hydroxyl-covered monoclinic ZrO$_2$($\bar{1}$11) with 4.5 bridged OH groups per nm², band of the antisymmetric Hf-O stretch of O bonded to Hf and Zr (mixed with the Zr-O stretch of O bonded to Hf and Zr; antisymmetric Zr-O stretch of O bonded to Hf and three Zr; 2 modes per cell) at the reacting site after the step O-H* + O-HfCl3* → (O)2HfCl2* + HCl (earlier: HfCl4 binds at O-H and loses Cl as HCl), supercell cross-section 1.3 nm²; r2SCAN+rVV10 (remark: the product may have lower forms; less sure, as it couples to atoms that were held); portion of the band attributable to the stated motion: 44 %
hydroxylated α-Al2O3(0001), with 15.3 bridging OH per nm², reaction O-H* + O-Ta(NtBu)(NEt2)2* → (O)2Ta(NtBu)(NEt2)* + HNEt2 (later ligand exchange; following O-H* + Ta(NtBu)(NEt2)3 → O-Ta(NtBu)(NEt2)2* + HNEt2; the grafted Ta is bonded to one O and two OH of the surface), 1.37 nm² cell; r2SCAN+rVV10; TS bond length of the new H-N bond: 1.26 Å; TS bond length of the scissile O-H bond: 1.25 Å; TS bond length of the scissile Ta-N bond: 2.16 Å; imaginary wavenumber of the transition state (lower limit): 577 cm⁻¹
α-cristobalite SiO$_2$(101) surface with 4.9 single silanol groups per nm², band of the O-H stretch of hydrogen-bonded OH bonded to Si (the lower in wavenumber of 2 such; one mode per cell) at the reacting site after the step Ru(chd)(CO)3 → Ru(chd)(CO)2* + CO (chd = 1,3-cyclohexadiene), supercell cross-section 1.6 nm²; r2SCAN+rVV10 (remark: such values missed their lab check in r2SCAN+rVV10; the product may have lower forms); harmonic frequency ω: 3682 cm⁻¹; harmonic freq. (deuterated, H → D): 2682 cm⁻¹
bare Ru(0001), band of the rock of CH3 bonded to C (mixed with the C-C stretch of CH3 bonded to C; the 3rd highest in wavenumber of 5 such; 4 modes per cell) at the reacting site after the step SiH3(NiPr2) → SiH3* + NiPr2*, 1.0 nm² cell; PBEsol (remark: not checked against measurements; the product may have lower forms); per-cell infrared absorption intensity for light polarized normal to the surface: 1.4 km/mol
amorphous SnO$_2$ network, reaction Sn-O + NH3 → Sn-NH2 + H-O of one molecule with one Sn-O bond, a single 2.04 Å bond, picked for its low product energy, between the attacked Sn (bound to 6 O) and the leaving O (bound to 2 Sn, bond angle 141°); r2SCAN on r2SCAN+rVV10 geometries (remark: barely checked against measurements; a learned potential made the glass; other bonds change too; probably about 0.2 eV too low, to judge by coupled cluster on molecules; the search is unsure in glasses with a metal); reaction barrier measured from the free molecule and the empty glass: 0.69 eV; activation energy E$_a$ from the lowest-energy pre-reaction state at the bond: 0.15 eV
Si(110), with one H on each top Si atom, etch step (*Si)(*SiH)2SiH → the surface without it + SiH2(g) (SiH2 leaving, with its neighbour's H), 1.25 nm² cell; HSE06-D3(BJ)//r2SCAN+rVV10 (remark: r2SCAN+rVV10 missed its lab check on desorption; for the first to leave a perfect terrace); net energy change of the reaction ending in isolated products: 5.98 eV
the gas-phase reaction Fe(Me-amd)3 + H2O → Fe(OH)(Me-amd)2 + HMe-amd, Me-amd: N,N'-dimethylacetamidinato; ωB97M-V//PBE0-D3(BJ) (remark: not checked against measurements; a ground state's spin is unsure); ΔG (298 K, 1 bar): -4 kJ mol⁻¹; ΔG (500 K, 1 bar): -17 kJ mol⁻¹; ΔG (700 K, 1 bar): -31 kJ mol⁻¹
amorphous In-Ga-Zn oxide (In:Ga:Zn = 5:1:3), In atom (with a share of the trapped electrons; neighbours O at 2.13, 2.18 and 2.29 Å; nearest metal Zn at 2.63 Å; 2.85 Å from the defect) at interstitial H (charge -1; as a hydroxyl; nearest metals Ga at 2.3 Å, Zn at 2.4 Å, In at 2.7 Å, Zn at 2.8 Å and In at 2.9 Å); r2SCAN (remark: a learned potential made the glass; it may ionize in a larger cell; metals trap two of the electrons, and in HSE06 such forms are almost never as stable as charge +1; includes a lasting rearrangement of the glass); number of s electrons gained within the atom's sphere on introducing the defect: 0.21